Calculated properties

tetragonal MgIn2Se4 [I-42m, No. 121], +1.6% equibiaxial strain in (110) by WC -> calculated smallest direct gap 0.897 eV
cubic ordered Rb0.75K0.25H [Pm-3m, No. 221] by r²SCAN+D3(BJ) -> hole mass (harmonic mean over directions) 0.911 m_e
orthorhombic MgCdZr2Zn2 [Imma, No. 74] by PBEsol -> bulk modulus 80 GPa
rhombohedral Ti3Mo2Si2C7 [R3m, No. 160] by HSE06 -> volume 12.1 Å³ per atom
FeGa [Pm-3m] by r²SCAN+rVV10 -> calculated band gap 0.00 eV
tetragonal TiNiSi4 [P4/mmm, No. 123], +1.6% (100) biaxial strain, out-of-plane dimension fixed by HSE06 -> density of states within about 0.2 eV of the Fermi level 0.295 states/eV per atom
tetragonal Al2TeSe4 [I4/m, No. 87], pressure: 1.5 GPa by PBEsol (remark: without LO-TO splitting) -> top optical phonon 408 cm⁻¹
tetragonal Cs2GeF2Cl4 [I4/mmm, No. 139], pressure: 1 GPa by HSE06 -> calculated band gap 4.39 eV
In4Sb3P [Cm], +2% uniaxial strain along [001] by BEEF-vdW (remark: without LO-TO splitting) -> top optical phonon 256 cm⁻¹
PdCd [Pm-3m] by optB88-vdW -> density of states within about 0.2 eV of the Fermi level 0.415 states/eV per atom
Ga2InNSbAs [Cm] by r2SCAN -> calculated band gap 0.00 eV
cubic TaTiWMo [F-43m, No. 216] by r2SCAN -> density 12.93 g/cm³, mean distance to the nearest neighbour 2.769 Å, lattice constant a 6.394 Å, mean distance from the Ti site to its 8 nearest neighbours 2.769 Å
monoclinic ordered Zn0.5Cd0.5As2 [P2/m, No. 10] by r²SCAN+rVV10 -> density of states within about 0.4 eV of the Fermi level 0.378 states/eV per atom
tetragonal HfRuN [P4/nmm, No. 129] by PBEsol -> elastic constant C33 465.1 GPa, elastic constant C44 136.4 GPa, Drude plasma energy (mean over directions) 4.452 eV, Drude plasma energy (in the basal plane) 5.263 eV, Drude plasma energy (along c) 2.015 eV, resistivity times mean free path, ρλ (mean over directions) 10.50 10⁻¹⁶ Ω m²
monoclinic LuTaO4 [C2/m, No. 12] by PBEsol -> shear modulus (Hill average) 46.08 GPa, Young's modulus (Hill average) 126.4 GPa, Poisson's ratio (Hill average) 0.371, longitudinal speed of sound in a polycrystal 5.328 km/s, transverse speed of sound in a polycrystal 2.409 km/s
monoclinic MgWO4, strained +3.38% in shear between [100] and [010] by r2SCAN -> energy relative to the unstrained cell 1.730 meV/atom, shear stress 1.526 GPa